According to PBE0-D3(BJ)//ωB97X-D3(BJ), the gas-phase ion-pair formation e⁻ + SiH2MeCl → SiH2Cl⁺ + CH3⁻ + e⁻ (remark: not checked against measurements) has a thermochemical reaction threshold ΔE(0 K) of 11.79 eV.